Simulation summary

monoclinic (P21/c) Hf0.5Zr0.5O2 with Ca on 3.12% of the cation sites and compensating vacancies on 1.56% of the O sites, clamped to the polar phase's (111) plane at +3% biaxial strain, in its own lowest orientation, one quasi-random Zr16Hf15CaO63 cell
functional: r²SCAN+rVV10
average Born effective charge of Ca: 2.57 e
average Born effective charge of Hf: 5.17 e
average Born effective charge of Zr: 5.24 e
average Born effective charge of O: -2.60 e